AgCuS(010)/RuS₂(100) by r2SCAN+rVV10 -> W_sep 1.07 J m-2, shortest interatomic distance across the interface 2.18 angstrom, dipole potential step across the interface 0.95 eV
Th₂N₂Te(101)/La₄O₄Se₃(100) by r2SCAN+rVV10 -> W_sep 1.06 J m-2, shortest interatomic distance across the interface 2.40 angstrom, dipole potential step across the interface -0.69 eV
P63/mcm Hf5Al3N(10-10) on Pnma PtSi(101) by r2SCAN+rVV10 -> W_sep 3.42 J m-2, shortest interatomic distance across the interface 2.32 angstrom, work function difference (film minus the substrate) -0.49 eV
ThOTe(001)/TbPO₄(110) by r2SCAN+rVV10 -> W_sep 0.26 J m-2, shortest interatomic distance across the interface 3.12 angstrom, dipole potential step across the interface -0.38 eV